We ran r²SCAN+U on CrO$_3$V [R3m, rhombohedral] and found that its mean atomic volume is 10.4 A^3/atom.